BiFe2LaO6 (R32) by GGA-PBEsol (remark: doubtful: the cell and its end members may not have kept one structure) → mixing energy relative to LaFeO3 and BiFeO3 in the R-3c structure -2.251 meV atom⁻¹